With r²SCAN-D4/SMD//B3LYP-D4 with no outer waters and a literature proton hydration energy, we obtain for the redox pair [WOCl(OH)3(H2O)]⁻ (oxidized form) / [WCl(OH)5]²⁻ (reduced form) in aqueous solution (remark: the same calculation in ωB97M-V/SMD missed its lab check; the method's mean absolute error on like measurements is 0.26 V) an E° vs SHE of -1.79 V. Calculations on aqueous [GeF2(OH)4]²⁻ + 2 H⁺ + 2 e⁻ → [GeOF2]²⁻ + 3 H2O with ωB97M-V/SMD//B3LYP-D4 with no outer waters (remark: this method missed its lab check; the method's mean absolute error on like measurements is 0.49 V) yield an E° vs SHE of -0.43 V. With PBE0-D3(BJ)/SMD//B3LYP-D4 with no outer waters and a literature proton hydration energy, we obtain for the [Ni(NH3)(H2O)5]³⁺/[Ni(NH3)(H2O)5]²⁺ redox couple in water (remark: the same calculation in ωB97M-V/SMD missed its lab check; the method's mean absolute error on like measurements is 0.38 V) an E° vs SHE of 3.17 V. Calculations on the proton-coupled electron transfer [TiOF(H2O)4]⁺ + e⁻ + H⁺ → [TiF(OH)(H2O)4]⁺ in water with PBE0-D3(BJ)/SMD//B3LYP-D4 with no outer waters (remark: the same calculation in ωB97M-V/SMD missed its lab check; the method's mean absolute error on like measurements is 0.38 V) yield an E° vs SHE of 0.02 V. With LC-ωPBE-D3(BJ)/SMD//B3LYP-D4 with no outer waters and a literature proton hydration energy, we obtain for the redox pair [MoO2Cl2(OH)(H2O)]⁻ (oxidized form) / [MoOCl2(OH)3]²⁻ (reduced form) in aqueous solution (remark: the same calculation in ωB97M-V/SMD missed its lab check; the method's mean absolute error on like measurements is 0.44 V) an E° vs SHE of -0.28 V.